DFT results

ZrNbSi (I4/mmm, tetragonal), temperature: 1600 by PET-MAD => mean linear thermal expansion from 300 K to 1600 K in dynamics under a universal potential 7.1 10⁻⁶/K, largest less least expansion among the cell's axes, from 300 K to 1600 K, in dynamics under a universal potential 4.3 10⁻⁶/K